DFT results

DFT (LDA) run on Sr₂CaAg₃ (#164), (101̄0) surface plane, thickness t = 4.6 Å finished: density of states within about 0.2 eV of the Fermi energy = 0.547 states/eV per atom
mBEEF run on ScHf₂N₃ (#164), (101̄0) surface plane, thickness t = 11.0 Å finished: density of states within about 0.2 eV of the Fermi energy = 0.257 states/eV per atom
r²SCAN+SOC run on Pt₃In (#139), (100) surface plane, thickness t = 4.1 Å finished: density of states within about 0.2 eV of the Fermi energy = 0.854 states/eV per atom
hybrid DFT (HSE06) run on NiFe, (110) film, about 10 Å thick ({110} on the underlying cubic axes) finished: density of states within about 0.2 eV of the Fermi energy = 0.261 states/eV per atom, spin polarization around the Fermi energy = 9.37 %, largest atomic spin magnetic moment = 3.329 Bohr magnetons